DFT results

| crystal | system | theory | remark | stable defect charge from VBM to CBM of amorphous In2O3 [e] |
|---|---|---|---|---|
| substitutional C on an O site near the amorphous HfO2/amorphous In2O3 interface | 6.4 Å into the amorphous In2O3 from interface 1 | HSE06 | one site in one model; shallow levels aren't counted; includes a wider rearrangement of the stack; a lower state of another sort isn't counted | 6 |